Computed values

r2SCAN+rVV10 run on H-covered Si(001)-(2×1) with unrebonded SB step edges, apart from the reacting sites, reaction BH2* + H* → BH* + H2(g) (elimination from an adsorbed fragment; the group's H leaves with the other site's H) at two neighbouring atoms of a step's edge (Si-BH2 and Si-H), 4.73 nm² cell finished: H-H distance at the transition state (a bond that the reaction forms) = 0.81 Å, B-H distance at the transition state (a bond that the reaction breaks) = 2.00 Å, Si-H distance at the transition state (a bond that the reaction breaks) = 2.17 Å, lower bound on the transition state's imaginary frequency = 401 cm-1